DFT results

Calculations on the surface reaction AlH(CH3)F_ads → AlH(CH3)_ads + F_ads on RuAl(110), Al/Ru termination with r2SCAN+rVV10//rev-vdW-DF2 (remark: this method puts whole depositions too far uphill; the slab's lower magnetic state isn't used) yield a reaction energy E_rxn, non-interacting separate adsorbates of 0.51 eV.
With rev-vdW-DF2//r2SCAN+rVV10, we obtain for the etch step (*Ge)SiCl3 + *Ge-Cl → *Ge + *Ge + SiCl4(g) (SiCl4 leaving, with a neighbour's Cl; once the site has reacted with 2 Cl2) on (2×1)-reconstructed Si0.5Ge0.5(100) surface with each dimer atom terminated by one chlorine atom (at the Si that starts bonded to Cl at 2.07, Cl at 2.07, Cl at 2.08, Cl at 2.68 and Ge at 2.55 Å, whose 2.55 Å bond breaks, 1.22 nm² cell) (remark: not checked against measurements; includes the strain of a crowded layer; may include the relief of strain in an etched pit; one random arrangement of the alloy) a reaction energy to the adsorbed products, before desorption of -1.95 eV.
With r2SCAN+rVV10//rev-vdW-DF2, we obtain for the reaction step from Al(CH3)3* and RhCl(CO)2* to Al(CH3)3Cl* and Rh(CO)2* on the Rh(100) facet (remark: this method puts whole depositions too far uphill) a reaction energy E_rxn, non-interacting separate adsorbates of 1.23 eV.
Calculations on the reaction Al(N(CH3)2)2* + ZrF4* → Al(N(CH3)2)2F* + ZrF3* on Al-terminated D023-ZrAl3(110) with optB88-vdW//rev-vdW-DF2 (remark: this method puts whole depositions too far uphill) yield a reaction energy E_rxn, non-interacting separate adsorbates of 0.37 eV.
Calculations on CH3C(C)OH* → CH2C(C)OH* + H* on Ir(100) with r2SCAN+rVV10//rev-vdW-DF2 (remark: not checked against measurements) yield a reaction energy E_rxn, non-interacting separate adsorbates of -0.10 eV.
Calculations on the reaction OH* → H* + O* on Al/Cu-terminated η2-CuAl(001) (axes b < c < a) with RPBE//rev-vdW-DF2 (remark: not checked against measurements) yield a reaction energy E_rxn, non-interacting separate adsorbates of 0.01 eV.
With RPBE//rev-vdW-DF2, we obtain for the reaction ScI3* + Si* → ScI2* + SiI* on Sc/Si-terminated ScSi(010) (axes c < a < b) (remark: this method puts whole depositions too far uphill) a reaction energy E_rxn, non-interacting separate adsorbates of 1.44 eV.
Calculations on the reaction RuCl2* → RuCl* + Cl* on Ru/Si-terminated CsCl-type RuSi(110) precovered with 14.4 Si per nm² (0.97 nm² cell) with RPBE//rev-vdW-DF2 (remark: this method puts whole depositions too far uphill; the surface itself rearranges; an adsorbed state may be short-lived) yield a reaction energy E_rxn, non-interacting separate adsorbates of -0.46 eV.